1. BeO2 (beryllium peroxide) (No. 205), biaxial ε_∥ = +2%, (001) plane: WC calculated smallest direct gap 4.197 eV
2. As2S3 (Pnma): HSE06+D3(BJ) calculated smallest direct gap 1.827 eV [measured: As2S3 (phase not stated): smallest direct gap = 2.9 eV (single crystal, 10 K, strong direct-transition edge, optical absorption)]